Simulation summary

## GaAl4P4As in R3m
TASK results
conduction-band effective mass: 0.33 m0

## YGaCO in R-3m
SOGGA results
conduction-band effective mass: 0.52 m0

## CsGaSe2 in C2/c
SCAN+rVV10 results
conduction-band effective mass: 0.63 m0

## Mg4SnS4Te in R3m
GGA-PBEsol results
conduction-band effective mass: 0.35 m0

## LaWN3 in Cmcm
HLE16 results
remark: doubtful
conduction-band effective mass: 6.08 m0

## Zn5S4Se in Cm
r²SCAN results
conduction-band effective mass: 0.18 m0

## ordered Cs0.4Li0.6At in C2/m
GGA-PBEsol results
conduction-band effective mass: 0.23 m0

## In4AlPN4 in Imm2
HISS results
conduction-band effective mass: 0.13 m0

## MgSc2SnO6 in R3
r²SCAN results
conduction-band effective mass: 0.57 m0

## ordered AsSeBr0.75Cl0.25 in Cm
rVV10 results
conduction-band effective mass: 0.42 m0

## ordered ZnSn0.5Si0.5As2 in I-42m
TASK results
conduction-band effective mass: 0.17 m0

## MgZnSeTe in Cc
GGA-PBEsol results
conduction-band effective mass: 0.13 m0